{"compound": "SiO2 in non-crystalline form", "system": "one Cl2 molecule, in the ring of 9 Si and 9 O forming one cell's limiting constriction, whose centre lies 2.17 Å from the nearest atom of the undistorted network, shortest contact 2.71 Å for Cl···O", "method": "r²SCAN on r²SCAN+rVV10 geometries", "remark": "not checked against measurements; a learned potential made the glass", "barrier to permeation (highest point of the easiest path through the glass, relative to the free gas) [eV]": 1.70, "barrier to diffusion (highest point of the easiest path through the glass, relative to the lowest site) [eV]": 1.92}